bare wurtzite ZnO(10-10), C atom (in C5HF6O2; bonded to 3 F and C; one of 2 alike) of reacted hexafluoroacetylacetone (enol) (split into C5HF6O2 (on Zn) and H (on O)), coverage 0.75 per nm² / r2SCAN+rVV10 (remark: other products may be lower) / shortest C–F bond 1.33 Å / largest bonded C–F distance 1.35 Å / internuclear distance of the carbon-carbon bond 1.54 Å / height relative to the topmost heavy atom of the surface before adsorption 3.1 Å